Computed values

chalcopyrite GaCuSe2 by r²SCAN -> density 5.54 g/cm³, energy above competing phases -42 meV/atom, cohesive energy 3.52 eV/atom [observed: density 5.56 g/cm³ (chalcopyrite), cohesive energy 3.456 eV per atom (heat of atomization)]
hexagonal FeYO3 (P63cm, No. 185) by HSE06 -> calculated band gap 3.05 eV [observed: FeYO3 (Pnma): band gap 2.58 eV]
Ni3O4 (Cmmm, No. 65), gap: own, wavelength: 589, thickness: 500 by r2SCAN+U -> calculated height of the onset of absorption above the band gap 0.49 eV, calculated Kane energy of the transition across the least direct gap 0.00 eV, refractive index at 589 nm 3.35, birefringence at 589 nm 0.746
Be2LiBO4 (I-4, No. 82) by r²SCAN -> energy of formation -2.68 eV per atom
Ga2NiSb3 (R3m, No. 160) by r2SCAN+rVV10 -> volume 24.6 Å³ per atom
TaZr3N4 (R-3m, No. 166) by r²SCAN -> net moment 0.00 μB per atom
Y2Sr2S5 (P21/m, No. 11) by r²SCAN -> density 3.70 g/cm³, cohesive energy 5.39 eV/atom
Pd3CoSc4Sb4 (P-43m, No. 215) by r²SCAN -> shear modulus 52 GPa, Young's modulus 134 GPa
SnAs2Te4 (R-3m, No. 166) by r2SCAN+rVV10 -> bulk modulus 36 GPa
Co2Ti3VP6O24 (R3, No. 146) by r2SCAN+U -> density 3.35 g/cm³, energy above competing phases 16 meV/atom
W3OsC2 (P-6m2), (20-21) surface by r²SCAN -> surface energy 3.52 J/m²
CuAl2-type Cr2B, (111)-oriented surface, spin-paired calculation by r²SCAN -> work function 4.40 eV [observed: Cr2B (phase not stated): work function 2.58 eV (298 K)]
1T-VS2 by r2SCAN+rVV10 -> shear modulus 32 GPa, Young's modulus 76 GPa
Mo16Ti4AlSe12S20 (P-43m, No. 215) by r²SCAN -> density 5.34 g/cm³, energy above competing phases 97 meV/atom, cohesive energy 4.69 eV/atom
Th2MnN3 (Immm, No. 71) by r²SCAN -> density 10.76 g/cm³, cohesive energy 6.48 eV/atom, states at Fermi level 0.25 per eV per atom [observed: density 10.796 g/cm³ (from lattice constants)]
GaPdCo (Pnma, No. 62) by r²SCAN -> density 9.63 g/cm³, energy above competing phases 180 meV/atom, cohesive energy 4.15 eV/atom, states at Fermi level 0.37 per eV per atom
TiTe (Pnma, No. 62), double counting: fixed, bands: r2scan, kelvin: 600 by r2SCAN+DMFT at 600 K with a fixed double counting, paramagnetic -> paramagnet's gap by DMFT 0.0 eV, paramagnet's largest lasting local moment along one axis by DMFT 0.37 μB, largest instantaneous local moment along one axis by DMFT 1.69 μB
YRb2SbSe2S2 (R-3m, No. 166) by r²SCAN -> electronic permittivity by r2SCAN 6.80
Fe4N (Cmce, No. 64) by GGA-PBEsol -> energy of formation -0.08 eV per atom [observed: Fe4N (Pm-3m): formation enthalpy -11.09 kJ/mol (298 K)]
Al3BO6 (P-1, No. 2), (110)-oriented surface by r²SCAN -> surface energy 0.66 J/m²
AlFe4NbTa2 (P4/mmm, No. 123) by r2SCAN+Gutzwiller -> mass enhancement by the Gutzwiller approximation 1.18, root-mean-square local moment along one axis by the Gutzwiller approximation, on the most magnetic site 1.68 μB
Ir3NiCo2 (P-62m, No. 189) by r²SCAN -> largest atomic moment 2.20 μB, magnetisation 1.04 T, size of the spin polarisation at Fermi level 41 %, lead of parallel spins over the best other order 95 meV per magnetic atom
RhCoMnAs (F-43m, No. 216), (211)-oriented surface by r²SCAN -> surface energy 1.51 J/m²
Mo4Zr3Se14 (P312, No. 149), start: HSE06 by G0W0@HSE06 -> least direct gap by G0W0 from HSE06 0.98 eV, excess of the least direct gap over the band gap by G0W0 from HSE06 0.16 eV
IrHfPtO6 (Pm, No. 6) by r²SCAN (remark: the magnetic order is undecided) -> largest atomic moment 0.30 μB, magnetisation 0.02 T, size of the spin polarisation at Fermi level 33 %, lead of parallel spins over the best other order 0.0 meV per magnetic atom
AgCaSe2 (R3m, No. 160) by r²SCAN -> density 5.16 g/cm³, energy above competing phases 25 meV/atom, cohesive energy 3.69 eV/atom, states at Fermi level 0.14 per eV per atom
LiSi2N3 (Cc, No. 9), (010)-oriented surface by r²SCAN -> ionization potential 5.37 eV
NiMn2CrTiZr (Cm, No. 8) by r²SCAN -> energy of formation -0.17 eV per atom
Sc4Si (C2/c) by r²SCAN -> largest atomic moment 0.36 μB, magnetisation 0.00 T, size of the spin polarisation at Fermi level 0.00 %, lead of parallel spins over the best other order -4 meV per magnetic atom
GaBa2O3 (P-1, No. 2) by r²SCAN -> volume 20.2 Å³ per atom
VO2 (Cmcm, No. 63) by r2SCAN+U -> largest altermagnetic splitting 0.05 eV, mean altermagnetic splitting 0.011 eV, lead of the best altermagnetic order over the best other 0.4 meV per magnetic atom
Cu4Si3 (R-3m, No. 166) by r²SCAN -> density 5.74 g/cm³, energy above competing phases 70 meV/atom, cohesive energy 4.21 eV/atom, states at Fermi level 0.17 per eV per atom